{"formula": "CdMn3In8O16", "sg": "P-4m2", "xc": "r²SCAN+U", "bulk modulus [GPa]": 149}
{"formula": "SrHgZn4", "sg": "P-6m2", "xc": "r2SCAN", "spin polarisation of the current, negative for the minority spin [%]": 0.00, "lowest plasma frequency of any direction [eV]": 5.24, "highest plasma frequency of any direction [eV]": 6.43, "resistivity times mean free path [10⁻¹⁶ Ω m²]": 13.7, "resistivity times mean free path, along the best axis [10⁻¹⁶ Ω m²]": 11.8, "resistivity times mean free path, along the worst axis [10⁻¹⁶ Ω m²]": 14.9}
{"formula": "BaPrAuS3", "sg": "Cmcm", "xc": "an independent-particle absorption spectrum (r²SCAN+rVV10, shifted to HSE06's gap)", "remark": "4f levels left out", "theoretical height of the onset of absorption above the band gap [eV]": 0.34, "birefringence at 589 nm": 0.093, "refractive index at 589 nm": 2.76}
{"formula": "C15 HfCo2", "sg": "Fd-3m", "case": "(210) surface", "xc": "r2SCAN", "work function [eV]": 4.00}